When an ultrathin sheet of MoTe$_2$ (two layers, turned 180°, Te over Mo) is calculated with HSE06@PBE, the ionization potential is 4.92 eV.

We ran DFT (r2SCAN) on a sheet of WSe2 (two layers, turned 180°, Se over W) and found that its ionization potential is 5.22 eV.

We ran r²SCAN+rVV10 on an ultrathin sheet of InTe (two layers, turned 180°, Te over a hollow) and found that its ionization potential is 5.20 eV.

We ran rev-vdW-DF2 on an ultrathin sheet of S$_2$W (two layers, parallel, S over W) (remark: doubtful) and found that its ionization potential is 5.57 eV.

When an ultrathin sheet of HfSe$_2$ (two layers, turned 180°, Se over Se) is calculated with DFT (LDA), the ionization potential is 5.55 eV.

We ran DFT (LDA) on an ultrathin sheet of SSeW (two layers, turned 180°, S over W) (remark: doubtful) and found that its ionization potential is 4.63 eV.

When an ultrathin sheet of MoSSe is calculated with PBE+D3(BJ) (remark: doubtful), the ionization potential is 5.24 eV.

We ran PBE+D3(BJ) on a sheet of InGaS2 (two layers, turned 180°, S over In) (remark: doubtful) and found that its ionization potential is 6.34 eV.

We ran PBE+D3 on a sheet of InGaTe2 (two layers, turned 180°, Te over In) (remark: doubtful) and found that its ionization potential is 5.07 eV.

We ran DFT (PBE) on an ultrathin sheet of PbSb$_2$Te$_4$ (two layers, parallel, Te over Sb) and found that its ionization potential is 4.80 eV.

We ran DFT (LDA) on an ultrathin sheet of MoSeTe (two layers, parallel, Se over Te) (remark: doubtful) and found that its ionization potential is 4.43 eV.

When a sheet of BiSbSe3 (two layers, parallel, Se over a deeper Se) is calculated with r²SCAN+D3(BJ) (remark: doubtful), the ionization potential is 5.55 eV.

We ran LAK on an ultrathin sheet of GaSe (two layers, turned 180°, Se over a hollow) and found that its ionization potential is 5.73 eV.

We ran revPBE+D3(BJ) on an ultrathin sheet of GaS (two layers, parallel, S over S) and found that its ionization potential is 5.84 eV.

We ran PBE+D3(BJ) on an ultrathin sheet of S$_2$Sn (two layers, turned 180°, S over Sn) and found that its ionization potential is 6.74 eV.

We ran optB88-vdW on a sheet of InS (two layers, turned 180°, S over S) and found that its ionization potential is 6.48 eV.

When an ultrathin sheet of Sb$_2$Te$_3$ (two layers, parallel, Te over Sb) is calculated with DFT (r2SCAN), the ionization potential is 4.73 eV.

We ran HSE06@PBE on an ultrathin sheet of Bi$_2$Te$_3$ and found that its ionization potential is 5.60 eV.

We ran r²SCAN+D3(BJ) on a sheet of Bi2S3 (two layers, parallel, S over Bi) and found that its ionization potential is 6.31 eV.

When an ultrathin sheet of InSe (two layers, parallel, Se over a hollow) is calculated with PBE+D3, the ionization potential is 5.64 eV.

We ran HSE06@PBE on an ultrathin sheet of SeTeW (two layers, turned 180°, Te over W) (remark: doubtful) and found that its ionization potential is 5.47 eV.

When an ultrathin sheet of BSb is calculated with SCAN, the ionization potential is 4.65 eV.

When a sheet of PtS2 (two layers, turned 180°, S over S) is calculated with DFT (PBE), the ionization potential is 6.04 eV.

We ran HSE06@PBE on an ultrathin sheet of OTl$_2$ (two layers, turned 180°, Tl over a deeper Tl) and found that its ionization potential is 5.24 eV.